Simulation summary

4H-tin disulfide | GW (G₀W₀@PBE) | theoretical E_g^dir 2.233 eV; vs measured: SnS2 (CdI2 type, P-3m1): smallest direct gap 2.88 eV (single crystal, forbidden direct transitions, optical absorption)
C2Co3Mg2Pt3 (space group P-4m2, tetragonal) | PBEsol | DOS within ~0.2 eV of E_F 0.785 states/eV per atom | spin polarization near the Fermi level -12.75 % | largest single-site spin moment (m_max) 1.105 μB
NaBaZrBiO6 (space group P4/nmm), -1% uniaxial strain along [110] | PBE (remark: doubtful) | direction-averaged hole mass m_h (harmonic mean) 1.463 mₑ
AlBN2 (space group Pmmn, orthorhombic), P = 3 GPa | rev-vdW-DF2 | volume per atom 9.0 A^3/atom
Sn4S5Se3 (space group P3m1), +0.8% biaxial strain in the (0001) plane | PBE+D3(BJ) | CBM effective mass 0.32 mₑ
C11Sn (space group P-6m2, hexagonal) | rev-vdW-DF2 | enthalpy of formation 1.87 eV/atom
Br6Cs2InP (space group P4/mmm, tetragonal) | r²SCAN | density 4.358 g cm⁻³ | mean nearest-neighbour (NN) spacing 2.935 angstrom | lattice parameter a 5.546 angstrom | c-axis lattice parameter 11.04 angstrom | In-site bond length averaged over the 4 nearest neighbours 2.773 angstrom
C4HfSi3 (space group Pm, monoclinic), P = 3 GPa | GFN1-xTB (tight binding) (remark: doubtful: it relaxed to a cell whose proportions differ from the given one's by over 8%) | DOS within ~0.2 eV of E_F 0.396 states/eV per atom
RbSrLaTeO6 (space group F-43m), +1.6% biaxial strain in the (111) plane | PBE (remark: doubtful: the cells may differ in a second way, such as a distortion that only some of them made, so their differences needn't come from the stated change) | lattice parameter a 8.667 angstrom | density 5.468 g cm⁻³ | mean nearest-neighbour (NN) spacing 2.185 angstrom | shortest O–neighbor distance in the first coordination shell 1.955 angstrom | maximum first-shell bond length around oxygen 1.974 angstrom | lattice strain perpendicular to the (111) planes -1.685 %
cinnabar-type mercury selenide (space group P3221, trigonal), +1.5% equibiaxial strain in (0001) | GW (G₀W₀@PBE) | theoretical E_g^dir 1.282 eV; vs measured: unstrained HgSe (F-43m): band gap 0.0 eV (zero-gap material)
HfTiO4 (hafnium titanate) (space group R-3m, rhombohedral), P = 5 GPa | PBEsol | lattice parameter a 3.471 angstrom | c-axis lattice parameter 16.69 angstrom | density 8.310 g cm⁻³ | mean nearest-neighbour (NN) spacing 2.075 angstrom | shortest Hf–neighbor distance in the first coordination shell 2.137 angstrom | maximum first-shell bond length around hafnium 2.156 angstrom; vs measured: HfTiO4 (Pbcn) at ambient pressure: density 7.21 g/cm³
N2ScY (space group P4/mmm, tetragonal), [110] axis strained uniaxially by +1.6% | PBE0 | theoretical E_g^dir 1.692 eV